DFT results

When gaseous IrCp(cod) (name: (1,5-cyclooctadiene)(cyclopentadienyl)iridium) is calculated with binary-encounter-Bethe (BEB) theory on Hartree-Fock orbitals with an ωB97M-V threshold (remark: not checked against measurements; Hartree-Fock's electronic state may differ from DFT's), the total ionization cross section at an incident electron energy of 50 eV is 34.4 Å², the total ionization cross section at an incident electron energy of 70 eV is 36.3 Å², the total ionization cross section at an incident electron energy of 100 eV is 35.3 Å², the total ionization cross section at an incident electron energy of 200 eV is 28.0 Å², the total ionization cross section at an incident electron energy of 500 eV is 16.4 Å² and the total ionization cross section at an incident electron energy of 1000 eV is 9.96 Å².
We ran r2SCAN on interstitial O paired with Ru substituting for Cu in copper (Cu) [Fm-3m] (108-site supercell, pair separation 3.09 Å, 3 common host neighbors, O coordinated by 6 Cu) (remark: not checked against measurements) and found that its binding energy E<sub>b</sub> (positive values indicate an attractive interaction) is -0.124 eV.
When an N atom (in C9H17HfN2O3; bonded to 2 C and Hf; accepting an H bond from O; one of 2 alike) of the adsorbed product of the step O-Hf(C5H5)(NMe2)2* + O3 → O-Hf(C5H5)(NMe2)(NMeCH2-OOOH)* (earlier: HfCp(NMe2)3 binds at O-H and loses NMe2 as HNMe2) on (101) surface of α-cristobalite SiO<sub>2</sub> with a single-silanol density of 4.9 nm⁻² (surface coverage 0.61 nm⁻²) is calculated with HSE06 ΔSCF on r2SCAN+rVV10 geometries (remark: its lab check passed, but had no case like this; the product may have lower forms), the N 1s core-electron binding energy (CEBE) from the adsorbate-free substrate's vacuum level on a scale anchored to one measured line is 403.72 eV.
When S<sub>C</sub> in 4H-silicon carbide (substitution at the 2b Wyckoff site, 4-fold coordinated by silicon, mean distance 1.88 Å, chemical potentials set to those of the pure elements) is calculated with r2SCAN with HSE06 band edges (remark: not converged with the cell's size; not checked against measurements), the defect formation energy with E<sub>F</sub> halfway between the VBM and CBM is 1.88 eV and the equilibrium charge state for a mid-gap Fermi level is 2 e.
When an H at an O vacancy site in amorphous In Zn oxide with In and Zn in the atomic ratio 1:3 (mean over 3 sites with 4 Zn around the site, Fermi level at the conduction band minimum, against ½O2 and ½H2) is calculated with HSE06 (remark: a learned potential made the glass; not checked against measurements; some of its traps are shallow in r2SCAN, and may ionise in a larger cell), the defect formation energy, q = -1 is 4.76 eV.
When aqueous [B(OH)2F-F]⁻ (prior to attack on the bond marked by the dash) is calculated with B3LYP-D4/C-PCM, the distance between the central B and the leaving F is 1.452 Å.
We ran r2SCAN on an In atom (bonded to 6 O; 3.49 Å from the defect) at interstitial H (charge -1; as H on metal; nearest metals In at 1.9 Å, In at 2.0 Å, Ga at 2.8 Å, Ga at 3.0 Å and In at 3.5 Å) in In-Ga-Zn oxide (amorphous, 3:2:1 metal atomic ratio) (remark: not checked against measurements; a learned potential made the glass; the structure isn't a minimum in HSE06; usually not the lowest form at this charge; without the cell's charged background, about 0.2 eV higher per unit of positive charge; with the core hole its sign may differ) and found that its initial-state chemical shift of the In 1s binding energy from its mean in the defect-free film is -0.07 eV and its defect-induced initial-state shift in the In 1s binding energy of the same atom is 0.02 eV.
When PF<sub>3</sub>* → PF<sub>2</sub>* + F* on the Al-terminated RuAl(100) surface is calculated with optB88-vdW//rev-vdW-DF2 (remark: not checked against measurements; an adsorbate has partly split), the reaction energy with each species adsorbed separately is -0.43 eV.
When gaseous [Mg(vinyl)2]2 is calculated with PBE0-D3(BJ), the μ is 2.36 D, the E(HOMO) is -6.74 eV, the calculated E<sub>LUMO</sub> − E<sub>HOMO</sub> is 5.02 eV, the zero-point correction is 434.0 kJ/mol, the standard molar entropy at 298 K is 524 J/(mol K) and the harmonic frequency of the strongest IR band is 569 cm⁻¹.
We ran HSE06 on r2SCAN+rVV10 geometries on the Yb-on-Li substitutional defect at the 180° ferroelectric domain wall parallel to (11-20) in R3c LiNbO<sub>3</sub> (Y-wall, charge state +2, defect site (0.25, 0.25, 0.25) in rhombohedral coordinates of the non-polar reference structure, 82 Å² wall area per defect) (remark: not checked against measurements; uncorrected for its images' field, which can attract the wall) and found that its defect-to-DW binding energy (positive means attraction) is 0.027 eV and its absolute difference in defect energy between the two domains is 0.002 eV.
When one NH3 molecule in porous OSG (SiCOH) network of composition Si<sub>27</sub>C<sub>18</sub>O<sub>45</sub>H<sub>54</sub> with three Si atoms for every two methyl groups (transition-state geometry, bottleneck of one simulation cell, centered 1.75 Å from the nearest atom of the unperturbed host, shortest guest–host contact 2.25 Å (H···H)) is calculated with r2SCAN+rVV10 (remark: the glass is a bond-switching model; one of the path's saddles is unconfirmed, so the barrier may be too low), the highest harmonic vibrational wavenumber of the guest in the rigid glass is 3570 cm⁻¹, the harmonic vibrational frequency of the guest's 2nd highest mode with the glass atoms frozen is 3560 cm⁻¹, the 3rd highest harmonic frequency of the guest (host atoms fixed) is 3440 cm⁻¹, the 4th highest harmonic frequency of the guest (host atoms fixed) is 1650 cm⁻¹, the 5th highest harmonic frequency of the guest (host atoms fixed) is 1640 cm⁻¹ and the 6th highest harmonic frequency of the guest (host atoms fixed) is 1050 cm⁻¹.
We ran ωB97M-V//ωB97X-D3(BJ) on the gas-phase dissociation BCl2(OtBu)⁺ → BCl2 + OtBu⁺ (rearranged) (remark: not checked against measurements) and found that its E<sub>diss</sub> at 0 K is 1.61 eV.
We ran scalar-relativistic PBE0 on a pair of neutral Mg and Hg atoms in vacuum (zero of energy at infinitely separated atoms, lowest electronic state obtained) (remark: not checked against measurements) and found that its interaction potential at an internuclear distance of 0.25 Å is 9080.2 eV, its interaction potential at an internuclear distance of 0.3 Å is 5827.0 eV, its interaction potential at an internuclear distance of 0.35 Å is 3931.2 eV, its interaction potential at an internuclear distance of 0.4 Å is 2751.8 eV, its interaction potential at an internuclear distance of 0.45 Å is 1970.9 eV and its interaction potential at an internuclear distance of 0.5 Å is 1435.2 eV.
We ran r2SCAN+rVV10 + harmonic transition-state theory on rescaled rev-vdW-DF2 geometries and vibrations on outward diffusion of H at the Si-terminated IrSi(011) surface (axes b < a < c, 1.3 H atoms/nm², from its most stable site up to 2.15 Å deep to that on the surface, no tunneling) (remark: not checked against measurements) and found that its decadic logarithm of the 200 °C rate coefficient in s⁻¹ is 9.0, its decadic logarithm of the 300 °C rate coefficient in s⁻¹ is 9.7 and its decadic logarithm of the 400 °C rate coefficient in s⁻¹ is 10.2.
We ran PBEsol on r2SCAN geometries on vacancy-assisted manganese migration in titanium nitride (TiN) [Fm-3m] (substitutional on the N site, paired with V_N) (remark: not checked against measurements) and found that its solute–vacancy binding energy (positive = attractive) is 0.22 eV.
When a vacuum-separated HfO<sub>2</sub> (100) slab containing 6 cation planes and constructed from the antipolar orthorhombic structure (space group Pbca) (orientation referred to a 10.0 Å × 5.2 Å × 5.0 Å cell, in-plane strain ε<sub>xx</sub> = ε<sub>yy</sub> = +3%, uncovered faces) is calculated with r2SCAN+rVV10 (remark: not checked against measurements; it may have no barrier to the lower form; only metastable), the ⟨d<sub>bond</sub>⟩ in cation layer 1 from the surface (both faces averaged) is 2.076 Å, the ⟨d<sub>bond</sub>⟩ in cation layer 2 from the surface (both faces averaged) is 2.152 Å and the ⟨d<sub>bond</sub>⟩ in cation layer 3 from the surface (both faces averaged) is 2.158 Å.